Simulation summary

Formula; Symmetry; System; Theory; Remark; Result
AgAuBr2; C2/m; -; r2SCAN+rVV10; -; magnetic moment 0.00 μB/atom
IrScGe; Pnma, orthorhombic; -; r2SCAN; -; "shear modulus 78 GPa; Young's modulus 202 GPa"
calcium magnesium silicide; Pnma, orthorhombic; -; r2SCAN; -; "density 2.24 g/cm³; energy above competing phases -89 meV/atom; cohesive energy 3.32 eV/atom"
MnScP; P4/nmm, tetragonal; -; r2SCAN; -; magnetic moment 1.00 μB/atom
CuNI; Pnnm, orthorhombic; -; r2SCAN; -; volume 24.9 Å³/atom
Ni4AgRbSe4; P4/mmm, tetragonal; -; r2SCAN+rVV10; -; volume 18.9 Å³/atom
Mn2K3P2F; P4/nmm, tetragonal; -; r2SCAN; -; volume 22.5 Å³/atom
Cu3LaO4; Pm-3n, cubic; -; PBE; -; formation energy -1.39 eV/atom
HgTa8Se; P4mm, tetragonal; compare: mixture; LDA against the same mixture; -; energy in LDA above the mixture of its competing phases 59 meV per atom
OsZr5C3; P4/mmm, tetragonal; -; r2SCAN; -; "density 8.17 g/cm³; energy above competing phases 23 meV/atom; cohesive energy 7.42 eV/atom; states at Fermi level 0.40 per eV per atom"
NbTiSi; P-62m, hexagonal; -; the RPA on formation and cohesion (on PBEsol's orbitals); from hcp Ti; formation energy by the RPA -0.68 eV per atom
ScLuCl3; C2/m, monoclinic; -; HSEsol; -; volume 23.0 Å³/atom